Computed values

Task: estimate the r2SCAN molecular dynamics result for the recoil ejection of Ge from the surface of clean Si0.5Ge0.5(100) with the p(2×2) buckled-dimer reconstruction (kick along the outward normal to the Ge atom, which has 3 Ge-Si bonds to the surface and lies 0.05 Å below the highest atom, 1.22 nm² cell at 0 K, one trajectory after a recoil of 8.459 eV).
Answer: peak pull-back force F_max(Ge) 3.41 eV/Å, upward displacement of the Ge atom at maximum force 1.12 angstrom, angle between the flight direction and the surface normal as the Ge comes clear 38 degrees, E∥ of Ge as it clears the surface 0.46 eV, substrate kinetic energy as the germanium atom escapes from the surface 0.59 eV and max. displacement in the slab as the Ge gets clear 1.13 angstrom